[r2SCAN+rVV10] antipolar orthorhombic (Pbca) Hf0.5Zr0.5O2 with Ca on 3.12% of the cation sites and compensating vacancies on 1.56% of the O sites, clamped to the polar phase's (111) plane at -2% biaxial strain, in its own lowest orientation, one quasi-random Zr16Hf15CaO63 cell: CN_eff(Ca) = 5.9, average first-shell bond length of Ca = 2.283 angstrom, CN_eff(Hf) = 6.7, average first-shell bond length of Hf = 2.115 angstrom, CN_eff(Zr) = 6.7, average first-shell bond length of Zr = 2.135 angstrom
[RPBE//rev-vdW-DF2] the reaction Ru(C2H5)(CO)* → Ru(C2H5)* + CO* on Ru(0001) (remark: this method puts whole depositions too far uphill): ΔEr (each adsorbed species calculated separately) = -0.30 eV
[PBE0-D3(BJ)//ωB97X-D3(BJ)] gaseous [AlMe2Cl]2, name: chlorodimethylaluminium dimer: vertical ionization energy = 9.17 eV, IE_ad = 8.71 eV
[RPBE on rescaled r2SCAN geometries] cubic rhodium (#225), H_i migration (remark: the same calculation in r2SCAN missed its lab check on activation energies): migration energy for three-dimensional diffusion excluding zero-point energy = 0.37 eV, energy barrier to diffusion in 3D with zero-point vibrational energy from r2SCAN = 0.45 eV
[r2SCAN+rVV10] W native oxide, modeled as a-WO3 with 4.1 OH/nm², reaction [C2H5O]* + MoO2Cl2 → Cl* + [C2H5O]MoO2Cl at a full inhibitor layer of ethanol (bound by EtOH + OH* → C2H5O* + H2O; 3.4 per nm²), less one molecule per cell,, slab cell with a surface area of 1.46 nm² (remark: not checked against measurements; one patch of a glass that a learned potential made): reaction energy from the separated reactants to the adsorbed products = -0.50 eV, energy of the separated products relative to the separated reactants = 0.36 eV
[DFT-r2SCAN] amorphous indium gallium oxide with an atomic In:Ga ratio of 1:1, O atom (bonded to 2 In and 1 Ga; 3.15 Å from the defect) at an O vacancy holding two H (charge +2; as one H on metal and a hydroxyl; the missing O was bonded to 1 In and 2 Ga; nearest metals Ga at 1.6 Å, In at 2.1 Å, Ga at 2.7 Å, Ga at 3.0 Å and In at 3.2 Å) (remark: such values missed their lab check; a learned potential made the glass; the sign means little, as η is near 1): ¹⁷O NMR quadrupolar coupling parameter C_Q = 4.21 MHz, quadrupolar asymmetry parameter ηQ = 0.96
[r2SCAN+rVV10] amorphous Si4O5N2, reaction Si-N + H2O → Si-OH + H-N of one molecule with one Si-N bond, at one 1.75 Å bond picked for a low transition state, with the attacked Si bonded to 2 O and 2 N, and the leaving N to 3 Si at angles of 115° and 129° to the bond (remark: barely checked against measurements; a learned potential made the glass; probably about 0.2 eV too low, to judge by coupled cluster on molecules; the attacked bond doesn't fully break): TS energy (relative to the isolated molecule and bare glass) = -0.03 eV, reaction barrier measured from the molecule's most stable state beside the bond = 0.60 eV
[DFT-r2SCAN] aluminum nitride, H_i-V_Al pair, lowest-energy configuration for each charge state (remark: the spin is unsure; not checked against measurements): acceptor ionization energy (0/−) = 1.40 eV, linear pressure coefficient of ε(0/-1) − E_VBM = -2 meV/GPa, linear pressure coefficient of E_CBM − ε(0/-1) = 44 meV/GPa